Simulation summary

DFT-r2SCAN run on YZr2N3 (P-3m1, #164) finished: bulk modulus = 231 GPa
DFT-r2SCAN run on DyPdPb (P-62m, #189) finished: formation energy = -0.82 eV/atom
r²SCAN+U run on Ca7Ni12TiO32 (Cm, #8) finished: formation energy = -1.63 eV/atom
r²SCAN+rVV10 run on CrTi3Te8 (R-3m, #166) finished: largest atomic moment = 2.99 μB, magnetisation = 0.00 T, size of the spin polarisation at Fermi level = 0.00 %, lead of parallel spins over the best other order = -6 meV per magnetic atom
DFT-r2SCAN run on TiNiGe (Pnma), (112) surface, no spin finished: surface energy = 2.04 J/m2
DFT-HSE06 run on Ag2In2Se3S (C2, #5) finished: theoretical least direct gap = 1.17 eV, theoretical band gap with spin-orbit coupling = 1.13 eV
DFT-r2SCAN run on double perovskite Sr2NdBiO6 finished: formation energy = -2.59 eV/atom
DFT-r2SCAN run on Pd12ZnBi3 (P4/mmm), (112) surface finished: surface energy = 1.19 J/m2
DFT-r2SCAN run on HfNb3C4 (C2/m) finished: density = 9.10 g/cm³, energy above competing phases = 4 meV/atom, cohesive energy = 7.77 eV/atom, states at Fermi level = 0.34 per eV per atom
DFT (LDA) run on CoNiSi4 (P4/mmm, #123), P as a dilute alloying solute finished: heat of solution of P = 0.00 eV, heat of solution of P at saturation = 0.50 eV, change of volume by one atom of P = -0.2 Å³
the study of a defect (r²SCAN, against HSE06's band edges) run on MgGa2GeN4 (I-42m, #121), Cd interstitial (Cd_i) finished: defect's formation energy in mid-gap, under the growth that favours it = 4.67 eV, interstitial's formation energy in mid-gap, from its element = 4.67 eV
DFT-HSE06 run on LaCuCdP2 (P3m1, #156) finished: theoretical band gap = 0.56 eV
DFT-r2SCAN run on Cu3SbSe4(1 0 2) surface (I-42m, #121) finished: work function = 5.26 eV
G0W0 from r²SCAN run on CaAl2Si2-type BaMg2As2, start: r²SCAN finished: least direct gap by G0W0 from r2SCAN = 2.58 eV, excess of the least direct gap over the band gap by G0W0 from r2SCAN = 0.51 eV
r²SCANh run on Sc15OsMo8O48 (Fmm2, #42) finished: volume = 11.6 Å³/atom
RPA, on RPBE's structures run on LaIr2Zn2(1 1 1) surface (P4/mmm, #123) finished: adsorption energy of H in the RPA = -0.78 eV